rev-vdW-DF2 run on CCHCH(O)CH2CC(ads) on W(110) (remark: this method missed its lab check) finished: E_form (ref. CH4(g), H2O(g), H2(g)) = 3.22 eV
PBEsol ΔSCF on r²SCAN+rVV10 geometries run on Ru(0001), with a quarter layer of O in hcp hollows (2×2), F atom (bonded to Mo; one of 3 alike) of intact adsorbed MoF6, coverage 0.99 per nm² (remark: not checked against measurements; partly dissociated, with a bond stretched by over 18%) finished: F 1s binding energy plus the adsorbate-free surface's work function minus the 1s binding energy of F bonded to Mo in gaseous MoF6 = -4.43 eV
r2SCAN run on amorphous In-Ga-Zn oxide (In:Ga:Zn = 3:1:2), O atom (of a hydroxyl; neighbours Ga at 1.91 Å (which has 4 O), Zn at 1.92 Å (4 O); H at 0.988 Å; 0.99 Å from the defect) at interstitial H (charge +1; as a hydroxyl; nearest metals Zn at 2.2 Å, Ga at 2.5 Å, Ga at 2.8 Å, Zn at 2.8 Å and In at 3.0 Å) (remark: not checked against measurements; a learned potential made the glass; without the cell's charged background, about 0.2 eV higher per unit of positive charge; with the core hole its sign may differ) finished: initial-state O 1s core-level binding energy shift relative to the O average in the defect-free film = 0.89 eV, initial-state oxygen 1s core-electron binding energy minus that of the same atom without the defect = 0.49 eV
transition-state theory on r²SCAN+rVV10 run on a-SiO2 with an OH site density of 4.1 sites/nm², reaction C5H13O3Si* + H* → C5H14O3Si at a full inhibitor layer of trimethoxy(propyl)silane (bound by Si(nPr)(OMe)3 + H* → SiC5H13O2* + CH4O; 2.8 per nm²), 1.45 nm² cell (remark: this method missed its lab check on layers' densities and losses; a higher saddle may lie on the way; one patch of a glass that a learned potential made; the loss may only thin the layer; the slab has a lower form; with estimated vibrations) finished: log10 of the site-normalized net reaction rate in s⁻¹ at 150 °C, with competing channels neglected = -30.4, log10 of the site-normalized net reaction rate in s⁻¹ at 250 °C, with competing channels neglected = -22.2, log10 of the site-normalized net reaction rate in s⁻¹ at 350 °C, with competing channels neglected = -16.6, log10 of the site-normalized net reaction rate in s⁻¹ at 450 °C, with competing channels neglected = -12.5
LDA on PBEsol geometries run on RuAl (space group Pm-3m), randomly placed Cu atoms on Ru sites, 6.1 per 100 lattice sites, or 12% of the Ru sites finished: Fermi-level DOS per atom = 0.64 states/(eV atom)
transition-state theory on ωB97M-V//r²SCAN+rVV10 run on a-HfO2 with an OH site density of 6.7 sites/nm², dichlorobis(cyclopentadienyl)hafnium adsorbed on a full inhibitor layer of acetylacetone (enol) (bound by Hacac + OH* → C5H7O2* + H2O; 3.3 per nm²), 1.19 nm² cell, gas at 10 Pa (remark: not checked against measurements; one patch of a glass that a learned potential made; with estimated vibrations) finished: base-10 logarithm of the equilibrium fractional coverage of the intact adsorbate at 250 °C, without reactions = -6.8
LDA run on rock-salt MgO with 1 Be for Mg in 16 formula units, (001) film clamped to the lattice of NbN, space group Cm, pseudocubic axes a ≤ b, single domain at 0 K and fixed strain (remark: not checked against measurements; r2SCAN+rVV10 misses the rise in permittivity seen in real (Be,Mg)O films) finished: out-of-plane differential permittivity averaged over fields from −1 to +1 MV/cm = 7.82, out-of-plane polarization change ΔP⊥ under a field of 1 MV/cm applied in the stiffer sense = 0.60 μC/cm2, energy stored per unit volume at a through-thickness field of 1 MV/cm of the stiffer polarity = 0.30 J/cm³
r2SCAN run on asymmetric 48.2° grain boundary (5 -7 1)/(-1 -1 1) (Σ15) in L12 Al3Lu finished: r_max of the interstitial voids (to the nearest nucleus) = 2.43 Å
DD-RSH-CAM run on fluorite CaF2, Sn atom occupying a Ca lattice site (Sn(Ca)) finished: nearest-neighbour distance dNN of Sn (neighbour: F), charge +2 = 2.08 Å, off-center distance of the Sn dopant, charge state +2 = 0.00 Å, nearest-neighbour distance dNN of Sn (neighbour: F), charge -2 = 2.44 Å, off-center distance of the Sn dopant, charge state -2 = 0.38 Å, nearest-neighbour distance dNN of Sn (neighbour: F), charge -3 = 2.41 Å, off-center distance of the Sn dopant, charge state -3 = 0.83 Å
transition-state theory with Eckart tunneling on PBE0-D3(BJ)//ωB97X-D3(BJ) run on gas-phase reaction Ga(C2H5)3 + N2H4 → Ga(NH2NH)(C2H5)2 + C2H6 (remark: the same calculation in ωB97M-V missed its lab check on rates) finished: log10(k∞/cm³ molecule⁻¹ s⁻¹) at 100 °C = -21.3, log10(k∞/cm³ molecule⁻¹ s⁻¹) at 200 °C = -20.0, log10(k∞/cm³ molecule⁻¹ s⁻¹) at 300 °C = -19.0, log10(k∞/cm³ molecule⁻¹ s⁻¹) at 400 °C = -18.3
a collision-limit estimate on CCSD(T)//PBE0-D3(BJ) run on gas-phase reaction TiF4(thf) → TiF4 + THF, thf: tetrahydrofuran (remark: not checked against measurements) finished: upper bound on log10(k∞/s⁻¹) at 200 °C = 9.2, upper bound on log10(k∞/s⁻¹) at 300 °C = 10.8, upper bound on log10(k∞/s⁻¹) at 400 °C = 11.8
r2SCAN run on a-In–Ga–Zn–O with cation ratio In:Ga:Zn = 2:1:2, O atom (bonded to 2 In and 2 Zn; 2.90 Å from the defect) at an O vacancy (charge +2; the missing O was bonded to 2 In and 1 Zn; nearest metals In at 2.3 Å, In at 2.4 Å, Zn at 2.8 Å, In at 2.8 Å and In at 3.1 Å) (remark: not checked against measurements; a learned potential made the glass; without the cell's charged background, about 0.2 eV higher per unit of positive charge; with the core hole its sign may differ) finished: initial-state O 1s core-level binding energy shift relative to the O average in the defect-free film = 0.41 eV, initial-state oxygen 1s core-electron binding energy minus that of the same atom without the defect = 0.65 eV
r2SCAN run on hexagonal Zr4Al3 (space group P6/mmm, hexagonal), Zr vacancy (V(Zr)) (remark: not checked against measurements; a lower path may exist; uses lower magnetic states in which it wasn't relaxed) finished: in-plane migration volume ΔVm (basal plane) = 9.5 Å^3, Vineyard prefactor of the jump rate, basal-plane hop = 8.7 THz, magnitude of the imaginary frequency at the saddle point for basal-plane migration = 2.7 THz
RPBE//r²SCAN+rVV10 run on fluorinated (10-10)-oriented wurtzite ZnO, fluorine areal density 11.9×10¹⁴ cm⁻², reaction ZnCl2* → Zn vacancy + ZnCl2(g) at a top Zn atom (originally bonded to 4 F and 1 O), 1.34 nm² cell (remark: not checked against measurements; a state may be metastable; the surface is metastable, as it has a lower form) finished: E_des(etch product) = 0.86 eV
TASK on r²SCAN+rVV10 geometries run on Al(111)/Pca2_1-HfO2(111)/Al(111) junction in short circuit, 6 cation planes thick, fcc Al strained to fit the film, abrupt single-domain model, polarization counted from cubic fluorite (remark: not checked against measurements) finished: out-of-plane electric field in the film (negative when opposite to the polarization) = 1.5 MV/cm
LAK + Landauer transport run on the asymmetric 43.2° grain boundary (5 -8 4)/(-10 -2 1) (Σ35) in CsCl-type IrAl (remark: the same calculation in r2SCAN missed its lab check on pure metals' clean boundaries; a form of nearly equal energy has another resistance; may not be converged) finished: Sharvin-corrected specific resistance = 8.88 fΩ m², average reflection probability R for electrons incident from the (5 -8 4) grain = 71.6 %, average reflection probability R for electrons incident from the (-10 -2 1) grain = 71.8 %, Landauer conductance divided by cross-sectional area = 0.08073 ×10¹⁵ S/m²
r2SCAN run on polar orthorhombic (space group No. 29) HfO2 co-substituted with Al (6.25% of cation sites) and Ce (3.12% of cation sites) plus compensating O-site vacancies (1.56% of O sites), stress-free, one quasi-random Hf29Al2CeO63 cell, uniform polarization reversal through the tetragonal structure (remark: not checked against measurements; the tetragonal structure is distorted) finished: ΔEsw (switching barrier) = 44.5 meV per formula unit, energy difference between the reversed and initial states at fixed dopant positions = 16.8 meV per formula unit, Psp (half the switching charge along c) = 43.5 μC/cm2
DD-PBE0 run on O-site F dopant in amorphous InGaZnO (In/Ga/Zn = 1/1/4), at an O site originally bonded to Ga at 1.86 Å, Zn at 2.06 Å, In at 2.09 Å, Fermi level at the conduction band minimum, against ½F2 and ½O2 (remark: a learned potential made the glass; not checked against measurements; one site in one model; may include the glass's own relaxation) finished: energy required to form the defect in charge state +1 = -0.73 eV
r²SCAN+rVV10//rev-vdW-DF2 run on IrF6 adsorbed on Ir(111) (remark: the same calculation in rev-vdW-DF2 missed its lab check) finished: Ead (negative = bound) = -2.91 eV, E_f [reference phases: Ir(s), HF(g), H2(g)] = 2.99 eV
HSE06 run on CuAu-I ordered InGaAs2 (space group P-4m2, tetragonal), As-on-In antisite defect (As(In)), net spin 0 μB at charge +2 and 1 μB at charge +1 (remark: such values missed their lab check) finished: 0 K emission peak width (FWHM) for capture of a VBM hole by the +1 charge state = 0.13 eV
rev-vdW-DF2 on r²SCAN+rVV10 geometries run on lone tungsten atom on a free-standing one-layer 1H-MoSe2 membrane with one vacant Se column (two Se atoms missing) (remark: not checked against measurements; leaving the opening costs more) finished: ΔE‡ for passage through the sheet, relative to the landing site = 2.28 eV
r²SCAN-D4//ωB97X-D3(BJ) run on gaseous PbH4, name: lead tetrahydride (remark: not checked against measurements) finished: vertical ionization energy = 10.86 eV, adiabatic ionization energy (AIE) with the cation as a loose complex of fragments = 8.23 eV
r²SCAN on HSE06 geometries run on zircon-type HfSiO4, Ge atom occupying a Hf lattice site (Ge(Hf)), charge -1, spin 1/2, about C2v symmetry, nucleus: O with 1 Si at 1.62 Å, 1 Ge at 2.17 Å and 1 Hf at 2.18 Å, 2.17 Å from the atom with the most spin, mean of 2 alike (remark: this charge is never the stable one; in a test radical the isotropic part was over 25% off the all-electron value) finished: Fermi contact hyperfine coupling a_iso of ¹⁷O = -97.9 MHz, anisotropic ¹⁷O hyperfine coupling constant b (A∥ = a + 2b) = -12.7 MHz
transition-state theory on rev-vdW-DF2//r²SCAN+rVV10 run on a-Si3N4 with 4.3 NH2/nm² and 4.3 NH/nm², bis(tert-butylimido)bis(dimethylamido)molybdenum adsorbed, 2.33 nm² cell (remark: not checked against measurements; one patch of a glass that a learned potential made; the slab has a lower form) finished: Arrhenius Ea for molecular desorption at 250 °C = 0.82 eV, base-10 logarithm of the rate constant for desorption of the intact molecule in s⁻¹ at 150 °C = 9.2, base-10 logarithm of the rate constant for desorption of the intact molecule in s⁻¹ at 250 °C = 11.1, base-10 logarithm of the rate constant for desorption of the intact molecule in s⁻¹ at 350 °C = 12.3
r2SCAN run on cubic Al (space group Fm-3m, cubic), in tension along [111], other stresses relaxed finished: true tensile stress σ at ε = 15% = 11.1 GPa
B2GP-PLYP-D3(BJ)//ωB97X-D3(BJ) run on gas-phase dissociative electron attachment e⁻ + i-C3F7OCH3 → i-C3F7 + OCH3⁻, parent molecule: heptafluoroisopropyl methyl ether (remark: not checked against measurements) finished: thermochemical threshold at 0 K = 2.34 eV
ωB97M-V//r²SCAN+rVV10 run on LaF3 (0001), reaction La* + 3 F* + DME(g) → La vacancy + LaF3(DME)(g) (DME = 1,2-dimethoxyethane) at a top La atom (originally bonded to 9 F), 1.33 nm² cell (remark: not checked against measurements) finished: net reaction energy per atom removed = 4.93 eV
HSE06 + a hydrogenic model with r²SCAN's band mass run on rhombohedral ZnInGaO4 (space group R3m, rhombohedral), Ag interstitial (Ag(i)) (remark: a lower state may be missing; less sure for a partly filled d or f shell; the host's gap may be too narrow; this method missed its lab check) finished: transition level ε(+1/0) measured from the VBM = 3.01 eV, transition level ε(+1/0) measured down from the CBM = 0.03 eV
ωB97X-D3(BJ) run on gaseous CoCp(CO)(N2)⁺, doublet, cation of: carbonyl(cyclopentadienyl)(dinitrogen)cobalt finished: Hirshfeld spin density on the CO ligand = 0.01, Hirshfeld spin population on the dinitrogen ligand = 0.01
HSE06 on r²SCAN geometries run on a-In–Ga–Zn–O with cation ratio In:Ga:Zn = 3:2:1, In atom (neighbours O at 2.07, 2.09, 2.12 and 2.40 Å; nearest metal Ga at 2.92 Å; 2.31 Å from the defect) with the most spin in its sphere at an O vacancy holding one H (charge 0; as H on metal; the missing O was bonded to 3 In; nearest metals In at 2.0 Å, In at 2.3 Å, In at 2.5 Å, In at 3.0 Å and In at 3.5 Å) (remark: not checked against measurements; a learned potential made the glass; it may ionize in a larger cell; this method's Ga and In couplings were 30 to 70% too small in two measured radicals; the isotropic part lacks core polarization; this form is never the stable one in HSE06) finished: isotropic hyperfine constant A_iso of ¹¹⁵In = 2631 MHz, principal value of A(¹¹⁵In) with the smallest magnitude = 2567 MHz, A_mid(¹¹⁵In) (hyperfine principal value of intermediate magnitude) = 2570 MHz, principal value of A(¹¹⁵In) with the largest magnitude = 2756 MHz
r²SCAN ΔSCF on r²SCAN+rVV10 geometries run on gaseous dicobalt octacarbonyl (Co2(CO)8), Co atom (bonded to 5 C and Co; one of 2 alike), isolated molecule (remark: less sure for a transition metal in a compound) finished: core-level Co 2p3/2 binding-energy shift (relative to Co bonded to 7 C in gaseous CoCp(CO)2) = 0.81 eV, initial-state part of the Co 2p3/2 shift (relative to Co bonded to 7 C in gaseous CoCp(CO)2) = 1.54 eV, final-state (screening) part of the Co 2p3/2 shift (relative to Co bonded to 7 C in gaseous CoCp(CO)2) = -0.73 eV
r²SCAN+rVV10 run on Au_1 on Pt(111), unreacted with the surface (remark: this method missed its lab check; the program warned about an electronic state) finished: energy required to remove the adatom from the surface to vacuum as a free atom = 3.36 eV